formula, space group, method, remark, result
tetragonal BaNi2O2, I4_1/amd, a test of r²SCAN's magnetic order (no splitting calculated), not an altermagnet, mean altermagnetic splitting in HSE06 0.000 eV
triclinic ClI2Sb, P-1, r²SCAN+rVV10, -, shear modulus 4 GPa; Young's modulus 10 GPa
hexagonal B2In3Ti4, P6_3/mmc, DFT-r2SCAN, -, formation energy -0.38 eV per atom
cubic Co4Si3, Im-3m, DFT-r2SCAN, the magnetic order is undecided, net magnetic moment 0.00 μB per atom
cubic titanium monohydride, Fm-3m, DFT-r2SCAN, -, density 4.46 g/cm³; energy above competing phases 57 meV/atom; cohesive energy 3.87 eV/atom; states at Fermi level 0.78 per eV per atom
Pt2O3, Cm, DFT-r2SCAN, -, formation energy -0.54 eV per atom
trigonal FeIrV2, P-3c1, DFT-r2SCAN, -, density 10.99 g/cm³; energy above competing phases 79 meV/atom; cohesive energy 5.64 eV/atom; states at Fermi level 0.74 per eV per atom
rhombohedral MgN2W, R3m, "a learned potential, at 300 K with vibrations, on a structure that the potential relaxed and DFT didn't", -, volume at 300 K with vibrations by a learned potential 9.80 Å³ per atom
monoclinic CoInPd14Th4, C2/m, DFT-PBEsol, the magnetic order is undecided, net magnetic moment 0.00 μB per atom
tetragonal CaNi2, I4_1/amd, DFT-r2SCAN, -, formation energy 0.02 eV per atom
rhombohedral As2Ge3Se3, R3m, r²SCAN+rVV10, -, formation energy -0.14 eV per atom
hexagonal CrZn2, P6_3/mmc, DFT-r2SCAN, -, formation energy -0.11 eV per atom